Crystal & Case & Functional & Remark & Result \\
\hline
Si(100)-(2×1), with one F on each dimer atom & O atom (in CH2O2; bonded to C, and to Si of the surface) of reacted HCOOH (inserted into a surface Si-Si bond), coverage 0.85 per nm² & HSE06 ΔSCF on r2SCAN+rVV10 geometries & other products may be lower & core-level O 1s binding energy (from the vacuum level of the adsorbate-free surface, calibrated to one measured line) 538.22 eV \\
hydroxylated (0001) surface of hexagonal La$_{2}$O$_{3}$ with 10.0 OH groups per nm² & surface O atom (bonded to H and 2 La, and to Ti of the adsorbate; level with the adsorbate-free surface's top heavy atom; one of 2 alike) beside the adsorbed product of the step O-H* + TiCl4 → O-TiCl3* + HCl, coverage 0.83 × 10¹⁴ cm⁻² & HSE06 ΔSCF on r2SCAN+rVV10 geometries & its lab check passed, but had no case like this; one of several forms of this termination; the surface is metastable, as it has a lower form; the product may have lower forms; a little less sure, as it converged slowly & core-level O 1s binding energy (from the vacuum level of the adsorbate-free surface, calibrated to one measured line) 534.73 eV \\
bare amorphous Al$_{2}$O$_{3}$ substrate & surface O atom (bonded to 2 Al, and to W of the adsorbate; 0.1 Å above the adsorbate-free surface's top heavy atom) beside reacted WF6 (split into F5W (on Al and O) and F (on Al)), coverage 0.90 × 10¹⁴ cm⁻² & r2SCAN ΔSCF on r2SCAN+rVV10 geometries & its lab check passed, but had no case like this; one small patch, and a learned potential made the glass; other products may be lower & core-level O 1s binding energy (from the vacuum level of the adsorbate-free surface, calibrated to one measured line) 537.65 eV; core-level O 1s binding-energy shift (relative to the substrate's own line) 0.78 eV; initial-state part of the O 1s shift (relative to the substrate's own line) 0.97 eV; final-state (screening) part of the O 1s shift (relative to the substrate's own line) -0.19 eV \\
bare monoclinic HfO2(001) & O atom (bonded to N, and to 2 Hf of the surface) of intact adsorbed N2O, coverage 0.95 per nm² & r2SCAN ΔSCF on r2SCAN+rVV10 geometries & its lab check passed, but had no case like this; the surface is metastable, as it has a lower form & core-level O 1s binding energy (from the vacuum level of the adsorbate-free surface, calibrated to one measured line) 538.08 eV; core-level O 1s binding-energy shift (relative to the substrate's own line) 2.04 eV; initial-state part of the O 1s shift (relative to the substrate's own line) 1.61 eV; final-state (screening) part of the O 1s shift (relative to the substrate's own line) 0.43 eV \\
α-cristobalite SiO2(101) with 4.9 single silanols per nm² & surface O atom (bonded to Si, and to Al of the adsorbate; 0.3 Å below the adsorbate-free surface's top heavy atom) beside the adsorbed product of the step O-AlMeCl* + O3 → O-AlCl(CH2-OOOH)* (earlier: AlMe2Cl monomer binds at O-H and loses Me as CH4), coverage 0.61 per nm² & PBEsol ΔSCF on r2SCAN+rVV10 geometries & its lab check passed, but had no case like this; the product may have lower forms & core-level O 1s binding energy (from the vacuum level of the adsorbate-free surface, calibrated to one measured line) 537.00 eV; core-level O 1s binding-energy shift (relative to the substrate's own line) -0.94 eV \\
hydroxylated monoclinic ZrO$_{2}$ (-111) facet with 4.5 μ-OH groups per nm² & surface O atom (bonded to H and Zr, and to Hf of the adsorbate; 0.2 Å above the adsorbate-free surface's top heavy atom) beside intact adsorbed Hf(NMe2)4, coverage 0.75 × 10¹⁴ cm⁻² & r2SCAN ΔSCF on r2SCAN+rVV10 geometries & its lab check passed, but had no case like this; a bond of the surface opens & core-level O 1s binding energy (from the vacuum level of the adsorbate-free surface, calibrated to one measured line) 536.35 eV; core-level O 1s binding-energy shift (relative to the substrate's own line) 1.69 eV; initial-state part of the O 1s shift (relative to the substrate's own line) 0.74 eV; final-state (screening) part of the O 1s shift (relative to the substrate's own line) 0.95 eV \\
OH-terminated anatase TiO$_{2}$(001) (4.7 terminal OH nm⁻²) & surface O atom (bonded to 2 Ti, and to Ti of the adsorbate; 0.8 Å below the adsorbate-free surface's top heavy atom) beside intact adsorbed TiCl4, coverage 0.78 × 10¹⁴ cm⁻² & HSE06 ΔSCF on r2SCAN+rVV10 geometries & its lab check passed, but had no case like this; the real surface's full reconstruction is left out; a bond of the surface opens & core-level O 1s binding energy (from the vacuum level of the adsorbate-free surface, calibrated to one measured line) 536.38 eV; core-level O 1s binding-energy shift (relative to the substrate's own line) 0.62 eV \\
bare Ir(111) & O atom (in Cl2MoO; bonded to Mo, and to Ir of the surface) of the adsorbed product of the step MoO2Cl2 → MoOCl2* + O*, coverage 0.98 per nm² & r2SCAN ΔSCF on r2SCAN+rVV10 geometries & its lab check passed, but had no case like this; the product may have lower forms & core-level O 1s binding energy (from the Fermi level, calibrated to one measured line) 530.31 eV \\
bare Cu(111) & O atom (in NO2; bonded to N, and to Cu of the surface; one of 2 alike) of reacted HNO3 (split into NO2 (on Cu) and OH (on Cu)), coverage 1.14 per nm² & RPBE ΔSCF on r2SCAN+rVV10 geometries & other products may be lower & core-level O 1s binding energy (from the Fermi level, calibrated to one measured line) 531.54 eV \\
bare, distorted (100) surface of cubic TaN & O atom (bonded to C and Si, and to Ta of the surface; O-C 1.44 Å, O-Si 1.70 Å, O-surface Ta 2.23 Å) of intact adsorbed Si(OEt)4, coverage 0.65 × 10¹⁴ cm⁻² & PBEsol ΔSCF on r2SCAN+rVV10 geometries & its lab check passed, but had no case like this; the thin slab distorts; the surface is metastable, as it has a lower form; the slab is probably too thin, so it may be 0.4 eV off; the hole is probably overscreened in this small cell & core-level O 1s binding energy (from the Fermi level, calibrated to one measured line) 533.90 eV \\